First-principles data

Crystal  System  Method  Remark  Band centre of the lowest spin-minority Mn d band within the conduction band, measured from the valence band maximum [eV]  low-energy edge of the first minority-spin manganese d level in the conduction band, referenced to the valence band top [eV]  Maximum energy of the lowest minority-spin Mn d-like conduction-band resonance above E_VBM [eV]  Percent occupancy of the lowest minority-spin Mn d resonant level in the conduction band [%]  Mn site-projected fraction of the lowest minority-channel Mn d-like CB state [%]
Mn-doped Ge (Fd-3m, 6.8×10²⁰ cm⁻³, 1.56 at.% substitutional Mn)  periodic array of neutral dopants, at the undoped r2SCAN lattice, no spin-orbit coupling, conduction band edge taken at L  LAK on r2SCAN geometries  not checked against measurements; its carriers are neither clearly free nor bound; the valence band edge is ill-defined  1.54  1.06  2.27  0.0  44